{"formula": "YMn₂Ga₄(101) slab", "sg": "I4/mmm, tetragonal", "case": "8.0 Å film", "xc": "HSE06", "remark": "doubtful: it includes the strain energy of another functional's geometry", "surface energy γ [J/m²]": 0.8}
{"formula": "KNaCu₂Te₂(112̄0) slab", "sg": "P3̄m1, trigonal", "case": "4.4 Å film", "xc": "PBEsol", "surface energy γ [J/m²]": 0.4}
{"formula": "Cs₂HgF₆(110) slab", "sg": "Fm3̄m, cubic", "case": "6.4 Å film", "xc": "SevenNet-0 (machine-learned potential)", "surface energy γ [J/m²]": 0.1}
{"formula": "BaAg₂(112̄0) slab", "sg": "P6/mmm, hexagonal", "case": "12.0 Å film", "xc": "optB88-vdW", "remark": "doubtful: it includes the strain energy of another functional's geometry", "surface energy γ [J/m²]": 0.7}
{"formula": "Ni2Se3", "sg": "R-3c", "case": "(0001) surface, 5.2 Å film", "xc": "LDA", "remark": "doubtful: it includes the strain energy of another functional's geometry", "surface energy γ [J/m²]": 0.8}
{"formula": "Ba₂Ag₆As₅(101) slab", "sg": "I4/mmm, tetragonal", "case": "13.4 Å film", "xc": "PBEsol", "surface energy γ [J/m²]": 0.7}
{"formula": "KNaZnO₂(001) slab", "sg": "C2/c, monoclinic", "case": "8.9 Å film", "xc": "MACE-MPA-0 (machine-learned potential)", "surface energy γ [J/m²]": 0.4}
{"formula": "ordered Mg₀.₅Zn₀.₅Te(110) slab", "sg": "I4̄2d, tetragonal", "case": "6.7 Å film", "xc": "r2SCAN+rVV10", "surface energy γ [J/m²]": 0.5}
{"formula": "PdZn₃(100) slab", "sg": "I4/mmm, tetragonal", "case": "9.2 Å film", "xc": "HSE06", "remark": "doubtful: it includes the strain energy of another functional's geometry", "surface energy γ [J/m²]": 1.3}
{"formula": "Ta₄Mo₃(001) slab", "sg": "C2/m, monoclinic", "case": "14.1 Å film", "xc": "MACE-MPA-0 (machine-learned potential)", "surface energy γ [J/m²]": 3.1}
{"formula": "Ta₃Al₂C(001) slab", "sg": "P4₁32, cubic", "case": "7.0 Å film", "xc": "PBEsol", "surface energy γ [J/m²]": 3.1}
{"formula": "SrPbSe₂(110) slab", "sg": "P4/mmm, tetragonal", "case": "15.4 Å film", "xc": "BLYP", "remark": "doubtful: it includes the strain energy of another functional's geometry", "surface energy γ [J/m²]": 0.1}
{"formula": "Ta₃W₅(110) slab", "sg": "P4/mmm, tetragonal", "case": "9.0 Å film", "xc": "PET-MAD-S 1.6 (machine-learned potential)", "surface energy γ [J/m²]": 3.2}
{"formula": "Ba₂NiCu(112̄0) slab", "sg": "R3m, rhombohedral", "case": "4.3 Å film", "xc": "PBEsol", "surface energy γ [J/m²]": 0.6}
{"formula": "AgAu₃Sn(010) slab", "sg": "C2/c, monoclinic", "case": "14.8 Å film", "xc": "HSE06", "remark": "doubtful: it includes the strain energy of another functional's geometry", "surface energy γ [J/m²]": 0.9}
{"formula": "VPt₇(100) slab", "sg": "I4/mmm, tetragonal", "case": "9.7 Å film", "xc": "LDA", "remark": "doubtful: it includes the strain energy of another functional's geometry", "surface energy γ [J/m²]": 2.8}
{"formula": "V2O3", "sg": "C2/m", "case": "(100) surface, 9.9 Å film", "xc": "PBEsol", "remark": "doubtful: the cells may be in different spin or electronic states, so their differences needn't come from the stated change", "surface energy γ [J/m²]": 1.1}
{"formula": "LiScPdSn(110) slab", "sg": "F4̄3m, cubic", "case": "11.4 Å film", "xc": "HISS+SOC", "remark": "doubtful: it includes the strain energy of another functional's geometry", "surface energy γ [J/m²]": 1.2}
{"formula": "CaP4", "sg": "P21/c", "case": "(010) surface, 7.7 Å film", "xc": "r2SCAN+D3(BJ)-ATM", "surface energy γ [J/m²]": 1.0}
{"formula": "InGa2As2Sb", "sg": "Cm", "case": "(010) surface, 8.4 Å film", "xc": "PBEsol", "surface energy γ [J/m²]": 0.6}
{"formula": "TiFeCuAl", "sg": "F-43m", "case": "(110) surface, 4.1 Å film", "xc": "PET-OMat-S (machine-learned potential)", "surface energy γ [J/m²]": 1.7}
{"formula": "beryllium diphosphide(001) slab", "sg": "P2₁/c, monoclinic", "case": "10.3 Å film", "xc": "r2SCAN+D3(BJ)-ATM", "surface energy γ [J/m²]": 1.3}
{"formula": "PdAg₅(100) slab", "sg": "Cmmm, orthorhombic", "case": "4.0 Å film", "xc": "vdW-DF2", "remark": "doubtful: it includes the strain energy of another functional's geometry", "surface energy γ [J/m²]": 0.6}
{"formula": "Y₃Se₂(101̄1) slab", "sg": "R3̄c, rhombohedral", "case": "14.2 Å film", "xc": "HSEsol", "remark": "doubtful: it includes the strain energy of another functional's geometry", "surface energy γ [J/m²]": 0.9}